UHf3C4 (space group Cmmm), (100) surface / RPBE / DFT-RPBE adsorption energy Ead of molecularly adsorbed N2: -0.08 eV
(0 0 1) W2Os3Ir3 surface (space group P2_1/m) / RPBE / DFT-RPBE adsorption energy Ead of molecularly adsorbed N2: -0.20 eV
(0 1 0) CaLa3Co4Al8 surface (space group Cmcm) / RPBE / DFT-RPBE adsorption energy Ead of molecularly adsorbed N2: -0.72 eV
Er3Ru2GaGe2 (space group Cmcm), (010) surface / RPBE / DFT-RPBE adsorption energy Ead of molecularly adsorbed N2: -0.81 eV
(0 1 0) Ca2NiCu2 surface (space group Cmcm) / RPBE / DFT-RPBE adsorption energy Ead of molecularly adsorbed N2: -0.30 eV
(11-21) MoCoP surface (space group P-62m) / RPBE / DFT-RPBE adsorption energy Ead of molecularly adsorbed N2: -0.60 eV
(10-12) Hf2Co3Ga surface (space group P6_3/mmc) / RPBE / DFT-RPBE adsorption energy Ead of molecularly adsorbed N2: -0.78 eV
(1 0 1) LaNiIn surface (space group Pnma) / RPBE / DFT-RPBE adsorption energy Ead of molecularly adsorbed N2: -0.87 eV